First-principles data

ωB97X-D3(BJ) run on ReCl4 + HCl abstraction channel of the gas-phase H + ReCl5 reaction finished: activation entropy at 298 K and 1 bar (from separated reactants, quartet path) = -76.3 J/(mol K), zero-point contribution to the activation enthalpy (from separated reactants, quartet path) = 2.0 kJ/mol
ωB97X-D3(BJ) run on the gas-phase reaction Hf(CH3)2Cp2 + Si(OH)(OSiH3)3 → Hf(OSi(OSiH3)3)(CH3)Cp2 + CH4, second reactant: a molecular model of a lone silanol; surface modeled: silica finished: activation entropy at 298 K and 1 bar (from separated reactants, singlet path) = -236.8 J/(mol K), zero-point contribution to the activation enthalpy (from separated reactants, singlet path) = 5.3 kJ/mol
ωB97X-D3(BJ) run on gas-phase formation of Zn(C2H5)(CH3O) and C2H6 from Zn(C2H5)2 and CH3OH by protonolysis finished: activation entropy at 298 K and 1 bar (from separated reactants, singlet path) = -152.5 J/(mol K), zero-point contribution to the activation enthalpy (from separated reactants, singlet path) = -8.2 kJ/mol
ωB97X-D3(BJ) run on gas-phase abstraction Ir(acac)(CO)2 + NH2 → Ir(CH3C(O)CHC(CH2)O)(CO)2 + NH3, acac: acetylacetonate finished: activation entropy at 298 K and 1 bar (from separated reactants, doublet path) = -133.5 J/(mol K), zero-point contribution to the activation enthalpy (from separated reactants, doublet path) = -1.9 kJ/mol
ωB97X-D3(BJ) run on vapor-phase reaction of (acetylacetonato)(1,5-cyclooctadiene)rhodium with H2 yielding RhH2(acac)(cod), acac: acetylacetonate, cod: 1,5-cyclooctadiene finished: activation entropy at 298 K and 1 bar (from separated reactants, singlet path) = -113.9 J/(mol K), zero-point contribution to the activation enthalpy (from separated reactants, singlet path) = 12.2 kJ/mol
ωB97X-D3(BJ) run on SiHI2 + HCl abstraction channel of the gas-phase Cl + SiH2I2 reaction finished: activation entropy at 298 K and 1 bar (from separated reactants, doublet path) = -102.2 J/(mol K), zero-point contribution to the activation enthalpy (from separated reactants, doublet path) = -1.2 kJ/mol
ωB97X-D3(BJ) run on gas-phase abstraction Si(CH3)3(N(CH3)2) + H → Si(CH3)3(N(CH2)(CH3)) + H2 finished: activation entropy at 298 K and 1 bar (from separated reactants, doublet path) = -94.7 J/(mol K), zero-point contribution to the activation enthalpy (from separated reactants, doublet path) = -5.4 kJ/mol
ωB97X-D3(BJ) run on vapor-phase conversion of RhCl(CO)2 into RhH(OH)Cl(CO)2 via H2O oxidative addition finished: activation entropy at 298 K and 1 bar (from separated reactants, singlet path) = -154.0 J/(mol K), zero-point contribution to the activation enthalpy (from separated reactants, singlet path) = -0.4 kJ/mol
ωB97X-D3(BJ) run on the gas-phase addition WO2Cl2 + NH3 → WO(NH2)(OH)Cl2 finished: activation entropy at 298 K and 1 bar (from separated reactants, singlet path) = -149.9 J/(mol K), zero-point contribution to the activation enthalpy (from separated reactants, singlet path) = -1.9 kJ/mol
ωB97X-D3(BJ) run on the gas-phase reaction CH3CH2OH + cyclo[CH2SiH2CH2SiH2] → CH3CH2OSiH2CH2SiH2CH3, second reactant: a molecular model of a carbosilane ring of two Si; surface modeled: a low-k organosilicate finished: activation entropy at 298 K and 1 bar (from separated reactants, singlet path) = -163.5 J/(mol K), zero-point contribution to the activation enthalpy (from separated reactants, singlet path) = -2.7 kJ/mol
ωB97X-D3(BJ) run on the gas-phase ligand exchange RhCl(PF3)2 + Si2H6 → RhH(PF3)2 + SiH3SiH2Cl finished: activation entropy at 298 K and 1 bar (from separated reactants, singlet path) = -180.5 J/(mol K), zero-point contribution to the activation enthalpy (from separated reactants, singlet path) = 4.8 kJ/mol
ωB97X-D3(BJ) run on ligand redistribution Al(CH3)2Cl(g) + Si2H6(g) → AlH(CH3)Cl(g) + CH3SiH2SiH3(g) finished: activation entropy at 298 K and 1 bar (from separated reactants, singlet path) = -184.4 J/(mol K), zero-point contribution to the activation enthalpy (from separated reactants, singlet path) = 11.3 kJ/mol
ωB97X-D3(BJ) run on the gas-phase reaction Ru(C2H5)Cp(CO) + B(OH)(OSiH3)2 → RuH(OB(OSiH3)2)(C2H5)Cp(CO), second reactant: a molecular model of boron's hydroxyl; surface modeled: silica finished: activation entropy at 298 K and 1 bar (from separated reactants, singlet path) = -191.4 J/(mol K), zero-point contribution to the activation enthalpy (from separated reactants, singlet path) = -4.8 kJ/mol
ωB97X-D3(BJ) run on homogeneous gas-phase silylation step Al(C2H5)3 + SiH4 → Al(C2H5)2(SiH3) + C2H6 finished: activation entropy at 298 K and 1 bar (from separated reactants, singlet path) = -137.1 J/(mol K), zero-point contribution to the activation enthalpy (from separated reactants, singlet path) = 4.0 kJ/mol
ωB97X-D3(BJ) (ωB97X-V for some structures) run on gas-phase reaction MoOF4 + SiF(OH)(OSiH3)2 → MoO(OSiF(OSiH3)2)F3 + HF, second reactant: a molecular model of a silanol beside a fluoride; surface modeled: silica finished: activation entropy at 298 K and 1 bar (from separated reactants, singlet path) = -197.2 J/(mol K), zero-point contribution to the activation enthalpy (from separated reactants, singlet path) = -4.1 kJ/mol
ωB97X-D3(BJ) run on gas-phase protolytic ligand exchange between MoCl4 and (CH3)3CNH2 forming Mo((CH3)3CNH)Cl3 and HCl finished: activation entropy at 298 K and 1 bar (from separated reactants, triplet path) = -167.6 J/(mol K), zero-point contribution to the activation enthalpy (from separated reactants, triplet path) = -9.9 kJ/mol
ωB97X-D3(BJ) run on gas-phase reaction Hf(MeCp)2(CH3)2 + B(OH)(OSiH3)2 → Hf(OB(OSiH3)2)(MeCp)(CH3)2 + MeCpH, second reactant: a molecular model of boron's hydroxyl; surface modeled: silica; MeCpH: 1-methylcyclopentadiene finished: activation entropy at 298 K and 1 bar (from separated reactants, singlet path) = -187.1 J/(mol K), zero-point contribution to the activation enthalpy (from separated reactants, singlet path) = -13.9 kJ/mol
ωB97X-D3(BJ) run on the gas-phase abstraction AlH(CH3)2 + NH2 → Al(CH3)2 + NH3 finished: activation entropy at 298 K and 1 bar (from separated reactants, doublet path) = -154.8 J/(mol K), zero-point contribution to the activation enthalpy (from separated reactants, doublet path) = 14.5 kJ/mol
ωB97X-D3(BJ) run on gas-phase reaction TiCl4 + C6H5OH → Ti(OC6H5)Cl3 + HCl, second reactant: a molecular model of a phenolic hydroxyl; surface modeled: an oxidised carbon mask, or a resist finished: activation entropy at 298 K and 1 bar (from separated reactants, singlet path) = -160.9 J/(mol K), zero-point contribution to the activation enthalpy (from separated reactants, singlet path) = -12.3 kJ/mol
ωB97X-D3(BJ) (ωB97X-V for some structures) run on the gas-phase oxidative addition Ru(C6H6) + HCl → RuH(C6H6)Cl (remark: spin-contaminated) finished: activation entropy at 298 K and 1 bar (from separated reactants, singlet path) = -108.4 J/(mol K), zero-point contribution to the activation enthalpy (from separated reactants, singlet path) = 1.6 kJ/mol
ωB97X-D3(BJ) run on ligand redistribution IrH(CO)4(g) + Al(CH3)3(g) → Ir(CH3)(CO)4(g) + AlH(CH3)2(g) finished: activation entropy at 298 K and 1 bar (from separated reactants, singlet path) = -175.1 J/(mol K), zero-point contribution to the activation enthalpy (from separated reactants, singlet path) = 0.9 kJ/mol
ωB97X-D3(BJ) run on gas-phase reaction Ru(C2H5)Cp(CO) + Si(NH2)4 → RuH(NHSi(NH2)3)(C2H5)Cp(CO), second reactant: a molecular model of an amino group; surface modeled: silicon nitride finished: activation entropy at 298 K and 1 bar (from separated reactants, singlet path) = -177.7 J/(mol K), zero-point contribution to the activation enthalpy (from separated reactants, singlet path) = -2.0 kJ/mol
ωB97X-D3(BJ) run on ligand redistribution PtCl2(CO)2(g) + SiH(CH3)3(g) → PtHCl(CO)2(g) + SiCl(CH3)3(g) finished: activation entropy at 298 K and 1 bar (from separated reactants, singlet path) = -163.0 J/(mol K), zero-point contribution to the activation enthalpy (from separated reactants, singlet path) = 2.9 kJ/mol
ωB97X-D3(BJ) run on gas-phase addition reaction of MoO2I2 with HI giving MoO(OH)I3 finished: activation entropy at 298 K and 1 bar (from separated reactants, singlet path) = -149.5 J/(mol K), zero-point contribution to the activation enthalpy (from separated reactants, singlet path) = -0.9 kJ/mol
ωB97X-D3(BJ) run on gas-phase reaction HfI4 + Si(CH3)(OSiH3)3 → Hf(CH3)I3 + SiI(OSiH3)3, second reactant: a molecular model of a methyl; surface modeled: a low-k organosilicate (remark: another of the model's groups binds in the highest saddle, which may lie too low) finished: activation entropy at 298 K and 1 bar (from separated reactants, singlet path) = -217.8 J/(mol K), zero-point contribution to the activation enthalpy (from separated reactants, singlet path) = 3.0 kJ/mol
ωB97X-D3(BJ) run on gas-phase formation of CoCl(CO)3 and CH3CHCH2 from Co(CH2CHCH2)(CO)3 and HCl by protonolysis finished: activation entropy at 298 K and 1 bar (from separated reactants, singlet path) = -139.1 J/(mol K), zero-point contribution to the activation enthalpy (from separated reactants, singlet path) = -3.0 kJ/mol
ωB97X-D3(BJ) run on homogeneous gas-phase silylation step IrH(CO)4 + Si2H6 → Ir(SiH3)(CO)4 + SiH4 finished: activation entropy at 298 K and 1 bar (from separated reactants, singlet path) = -147.1 J/(mol K), zero-point contribution to the activation enthalpy (from separated reactants, singlet path) = -8.1 kJ/mol
ωB97X-D3(BJ) run on gas-phase formation of SiI(CH3)3 and HCl from SiCl(CH3)3 and HI by protonolysis finished: activation entropy at 298 K and 1 bar (from separated reactants, singlet path) = -137.8 J/(mol K), zero-point contribution to the activation enthalpy (from separated reactants, singlet path) = 3.4 kJ/mol
ωB97X-D3(BJ) run on ligand redistribution SiH2I2(g) + Zn(C2H5)2(g) → SiHI2CH2CH3(g) + ZnH(C2H5)(g) finished: activation entropy at 298 K and 1 bar (from separated reactants, singlet path) = -179.3 J/(mol K), zero-point contribution to the activation enthalpy (from separated reactants, singlet path) = 3.2 kJ/mol
ωB97X-D3(BJ) run on gas-phase reaction MoF6 + Si(NH2)(OSiH3)3 → Mo(NH2)F5 + SiF(OSiH3)3, second reactant: a molecular model of an amino group on oxide; surface modeled: silicon oxynitride finished: activation entropy at 298 K and 1 bar (from separated reactants, singlet path) = -227.0 J/(mol K), zero-point contribution to the activation enthalpy (from separated reactants, singlet path) = 14.2 kJ/mol
ωB97X-D3(BJ) run on gas-phase reaction HfCp2Cl2 + SiH3NHSiH3 → Hf(N(SiH3)2)CpCl2 + CpH, second reactant: a molecular model of an imide bridge; surface modeled: silicon nitride finished: activation entropy at 298 K and 1 bar (from separated reactants, singlet path) = -211.1 J/(mol K), zero-point contribution to the activation enthalpy (from separated reactants, singlet path) = -7.1 kJ/mol
ωB97X-D3(BJ) run on the gas-phase reaction Hf(MeCp)2(CH3)2 + cyclo[OSiH2OSiH2OSiH2] → Hf(OSiH2OSiH2OSiH2CH3)(MeCp)2(CH3), second reactant: a molecular model of a siloxane ring of three Si; surface modeled: silica finished: activation entropy at 298 K and 1 bar (from separated reactants, singlet path) = -227.8 J/(mol K), zero-point contribution to the activation enthalpy (from separated reactants, singlet path) = 16.9 kJ/mol